Calculated properties

## GaDy3O6 (#36)
r2SCAN meta-GGA results
O 2p PDOS per atom integrated over occupied states: 4.9
centre of gravity of the occupied O 2p states with respect to the top of the valence band: -1.76 eV

## Mg15Zr (P-6m2)
r2SCAN meta-GGA results
minimum Mg–Mg interatomic distance: 3.12 Å
Mg–Zr nearest-neighbor distance: 3.12 Å